crystal & system & functional & result \\
\hline
first transition state in the aqueous cleavage of the Si-C bond of Si(OH)F2-CH2SiH3 (a cluster model of SiC or SiCO) by HF2⁻ & 3 further explicit waters, etchant at 1 mol/L, associative path; at this point: Si-F forms and Si-O forms & B3LYP-D4/C-PCM & internuclear distance of the scissile Si–C bond to the leaving group 1.877 Å; magnitude of the imaginary frequency ν‡ 110 1/cm \\
the intermediate in the aqueous cleavage of the Si-C bond of Si(OH)F2-CH2SiH3 (a cluster model of SiC or SiCO) by HF & 3 further explicit waters, etchant at 1 mol/L, associative path; at this point: adduct & B3LYP-D4/C-PCM & internuclear distance of the scissile Si–C bond to the leaving group 1.860 Å \\
SiH$_{3}$N(CH$_{3}$)$_{2}$ + Zn(C$_{2}$H$_{5}$)$_{2}$ → SiH$_{2}$(CH$_{2}$CH$_{3}$)(N(CH$_{3}$)$_{2}$) + ZnH(C$_{2}$H$_{5}$) (ligand exchange, gas phase) & - & ωB97X-D3(BJ) & Si-C distance (new bond, first product) 1.87 Å; first-product Mayer bond order for the newly created Si–C bond 1.07; Hirshfeld charge of Si in the first product 0.35 e; Zn-H distance (new bond, second product) 1.54 Å; BO_Mayer(Zn–H) of the new bond in product 2 0.94; Zn Hirshfeld charge (product 2) 0.41 e \\
post-reaction complex of the ligand exchange Ga(C$_{2}$H$_{5}$)$_{3}$ + Si$_{2}$H$_{6}$ → GaH(C$_{2}$H$_{5}$)$_{2}$ + CH$_{3}$CH$_{2}$SiH$_{2}$SiH$_{3}$ in the gas phase & multiplicity = 1 & ωB97X-D3(BJ) & r_Si–C (bond formed during the reaction) 1.87 Å; bond order (Mayer) of the Si–C bond formed on going from reactants to products 1.10 \\
gaseous Si(iPr)Cl3⁺ & doublet, cation of: trichloro(isopropyl)silane & ωB97X-D3(BJ) & centre-to-ligand Si–C distance 2.168 Å; centre-to-ligand Si–Cl distance 1.983 Å; narrowest C–Si–Cl angle 102 degrees; θ$_{max}$(C–Si–Cl) 104 degrees; narrowest Cl–Si–Cl angle 114 degrees; largest ∠Cl–Si–Cl 115 degrees \\
gaseous Si(nBu)(OMe)3 & - & PBE0-D3(BJ) & interatomic distance between the central silicon atom and the carbon atom of the ligand 1.853 Å; closest Si-O separation between the central atom and its ligands 1.632 Å; longest center-to-ligand Si-O distance 1.644 Å; IAO charge on the central Si 1.69 e; QTAIM charge on the central Si 3.17 e \\
gaseous Si(nPr)Cl2⁺ & singlet, cation of: dichloro(propyl)silicon & ωB97X-D3(BJ) & centre-to-ligand Si–C distance 1.830 Å; centre-to-ligand Si–Cl distance 1.963 Å; narrowest C–Si–Cl angle 121 degrees; θ$_{max}$(C–Si–Cl) 123 degrees; ∠Cl–Si–Cl 116 degrees \\
ligand redistribution SiBr$_{4}$(g) + Al(CH$_{3}$)$_{3}$(g) → SiBr$_{3}$CH$_{3}$(g) + Al(CH$_{3}$)$_{2}$Br(g) & - & ωB97X-D3(BJ) & Si-C distance (new bond, first product) 1.84 Å; first-product Mayer bond order for the newly created Si–C bond 1.20; Hirshfeld charge of Si in the first product 0.30 e; Al-Br distance (new bond, second product) 2.27 Å; BO_Mayer(Al–Br) of the new bond in product 2 1.12; Al Hirshfeld charge (product 2) 0.55 e \\
the reactant complex of the gas-phase reaction Mo(MeCp)(CO)2(NO) + SiH(NH2)3 → MoH(CO)2(NO) + Si(NH2)3(cyclo[C(CH3)CHCHCHCH]) & singlet; second reactant: a molecular model of a hydride on nitride; surface modeled: silicon nitride & ωB97X-D3(BJ) & r_Si–C (bond formed during the reaction) 4.95 Å; bond order (Mayer) of the Si–C bond formed on going from reactants to products 0.00 \\
gaseous SiPhCl3 & name: trichloro(phenyl)silane & ωB97X-D3(BJ) & centre-to-ligand Si–C distance 1.841 Å; centre-to-ligand Si–Cl distance 2.035 Å; ∠C–Si–Cl 111 degrees; narrowest Cl–Si–Cl angle 108 degrees; largest ∠Cl–Si–Cl 109 degrees \\
the second transition state in the aqueous cleavage of the Si-C bond of SiF3-CH3 (a cluster model of a low-k organosilicate) by HF & 1 further explicit water, etchant at 1 mol/L, associative path; at this point: Si-O forms, Si-C breaks and H transfer & B3LYP-D4/C-PCM & internuclear distance of the scissile Si–C bond to the leaving group 2.008 Å; magnitude of the imaginary frequency ν‡ 1174 1/cm; Si···O distance for the bond being formed 3.040 Å; bond angle between the attacking and departing groups 58 degrees \\
first transition state in the aqueous cleavage of the Si-C bond of Si(OH)3-CH(SiH3)2 (a cluster model of SiC or SiCO) by HF2⁻ & 3 further explicit waters, etchant at 1 mol/L, associative path; at this point: Si-F forms & B3LYP-D4/C-PCM & internuclear distance of the scissile Si–C bond to the leaving group 1.867 Å; magnitude of the imaginary frequency ν‡ 118 1/cm; Si···F distance for the bond being formed 2.229 Å; bond angle between the attacking and departing groups 83 degrees \\
second intermediate in the aqueous cleavage of the Si-C bond of SiF3-CH3 (a cluster model of a low-k organosilicate) by HF2⁻ & 6 further explicit waters, etchant at 1 mol/L, associative path; at this point: adduct & B3LYP-D4/C-PCM & internuclear distance of the scissile Si–C bond to the leaving group 1.909 Å \\
product complex of the gas-phase ligand exchange Al(CH3CH(CH3)O)(CH3)2 + SiH2Cl2 → Al(CH3CH(CH3)O)(CH3)Cl + SiH2ClCH3 & multiplicity = 1 & ωB97X-D3(BJ) & r_Si–C (bond formed during the reaction) 1.85 Å; bond order (Mayer) of the Si–C bond formed on going from reactants to products 1.16 \\
reactant complex of the gas-phase ligand exchange Si(CH3)3(N(CH3)2) + Zn(C2H5)2 → Si(CH2CH3)(CH3)2(N(CH3)2) + Zn(C2H5)(CH3) & multiplicity = 1 & ωB97X-D3(BJ) & Si–C distance (bond broken in the reaction) 1.87 Å; Mayer bond index of the Si-C bond that the reaction cleaves 1.17; Zn–C distance (bond broken in the reaction) 1.99 Å; Mayer bond index of the Zn-C bond that the reaction cleaves 0.96; r_Si–C (bond formed during the reaction) 3.89 Å; bond order (Mayer) of the Si–C bond formed on going from reactants to products 0.00 \\
gaseous SiMe2(OMe)2 & name: dimethoxydimethylsilane & ωB97X-D3(BJ) & centre-to-ligand Si–C distance 1.857 Å; centre-to-ligand Si–O distance 1.651 Å; ∠C–Si–C 114 degrees; narrowest C–Si–O angle 105 degrees; θ$_{max}$(C–Si–O) 112 degrees; ∠O–Si–O 110 degrees \\